At the PBEsol level, NbTi2MoB4 (space group Amm2) shows a softest optical mode frequency at q = 0 (negative if unstable) of 230.5 cm^-1, a λe-ph of 0.225 and an electron mean free path at 300 K of 11.46 nm.
According to LDA, cubic Na3TeF (space group Pm-3m, no. 221) (uniaxial [111] strain of +3.6%) has a softest optical mode frequency at q = 0 (negative if unstable) of 98.52 cm^-1, a relative permittivity εr (electronic contribution, averaged over directions) of 4.256, a static refractive index n(0) averaged over directions of 2.063 and a birefringence Δn (ne − no) of 0.032.
According to PBEsol, tetragonal Ga2At3 (space group I41/amd, no. 141) (+1.5% (110) biaxial strain) has a softest optical mode frequency at q = 0 (negative if unstable) of -26.09 cm^-1.
At the HSE06 level, rhombohedral Hg5Mg2S7 (space group R3m, no. 160) (strained +3% in shear between [0001] and [1-100]) shows a softest optical mode frequency at q = 0 (negative if unstable) of 17.13 cm^-1.
At the MACE-MPA-0 (machine-learned potential) level, trigonal Cu2Mg2Eu3P4 (space group P-3m1, no. 164) (constrained to the Ba3Mg2Cu2P4 lattice) shows a softest optical mode frequency at q = 0 (negative if unstable) of 33.03 cm^-1.
According to PET-OMAD-S (machine-learned potential), cubic InPd3 (space group Pm-3m, no. 221) (+2% strain along [001], no Poisson relaxation) has a softest optical mode frequency at q = 0 (negative if unstable) of 110.4 cm^-1.
At the HISS level, Ti2Ni3Al (space group P4/mmm) shows a softest optical mode frequency at q = 0 (negative if unstable) of -155.7 cm^-1.
At the r2SCAN level, defect chalcopyrite Ga2ZnSe4 shows a softest optical mode frequency at q = 0 (negative if unstable) of 82.01 cm^-1, a direction-averaged lattice contribution to the thermal conductivity at 300 K of 8.408 W/(m K), a κL perpendicular to c at 300 K of 7.538 W/(m K), a κph ∥ c at 300 K of 10.15 W/(m K) and a Tr(κL)/3 at 300 K with zero isotopic mass variance of 8.672 W/(m K).
According to PBEsol, cubic Hf3MgN4 (space group Pm-3m, no. 221) has a softest optical mode frequency at q = 0 (negative if unstable) of 140.0 cm^-1, a λe-ph of 0.443 and an electron mean free path at 300 K of 9.756 nm.
At the LDA level, MgSe2 (space group R-3m) (+1.2% biaxial strain in the (0001) plane) shows a softest optical mode frequency at q = 0 (negative if unstable) of 83.75 cm^-1.
At the PBEsol level, cubic Cu2Pt (space group Fm-3m, no. 225) shows a softest optical mode frequency at q = 0 (negative if unstable) of 175.7 cm^-1.
According to EAM (force field), Pd5Au (space group P4/mmm) has a softest optical mode frequency at q = 0 (negative if unstable) of 56.23 cm^-1.
At the PBEsol level, orthorhombic B3PAsSb (space group Imm2, no. 44) (under an applied pressure of 9 GPa) shows a softest optical mode frequency at q = 0 (negative if unstable) of 136.8 cm^-1, a direction-averaged lattice contribution to the thermal conductivity at 300 K of 224.6 W/(m K) and a Tr(κL)/3 at 300 K with zero isotopic mass variance of 265.7 W/(m K).
At the PBEsol level, Sc3MoSn2N2 (space group P3m1) shows a softest optical mode frequency at q = 0 (negative if unstable) of 66.44 cm^-1, an e-ph resistivity at 300 K (I ∥ ab) of 17.45 μΩ-cm, a c-axis resistivity due to electron-phonon scattering at 300 K of 137.3 μΩ-cm, a λe-ph of 0.358 and an electron mean free path at 300 K of 9.090 nm.
At the PBEsol level, monoclinic Al5Cu2Ru3 (space group P2/m, no. 10) shows a softest optical mode frequency at q = 0 (negative if unstable) of 124.4 cm^-1, a λe-ph of 0.175 and an electron mean free path at 300 K of 19.79 nm.
According to PBEsol, CaWO4 (space group P2/c) (+1.6% biaxial strain in the (100) plane) has a softest optical mode frequency at q = 0 (negative if unstable) of 71.12 cm^-1, a relative permittivity εr (electronic contribution, averaged over directions) of 4.193 and a static refractive index n(0) averaged over directions of 2.048. When unstrained CaWO4 (scheelite, I41/a) is measured, the electronic permittivity is 3.75 (along c) and the refractive index is 1.918 (at 589 nm).